Simulation summary

At the r2SCAN level, ZrTi₂Ge (Cmcm, No. 63) shows a ΔH_f of -0.62 eV per atom.

At the r2SCAN level, YRhAs (P21/m) shows a closest Rh–As contact distance of 2.50 Å and a closest Y–As contact distance of 2.85 Å.

According to r2SCAN, YbTcSi2O7 (C2) has a Bader volume averaged over Yb sites of 13.5 Å^3, a Bader volume averaged over Tc sites of 12.0 Å^3, a Bader volume averaged over Si sites of 2.8 Å^3 and a Bader volume averaged over O sites of 14.2 Å^3.

According to r2SCAN, PdPt₂Bi (Imma, No. 74) has a Fermi-level density of states of 0.61 per eV per atom.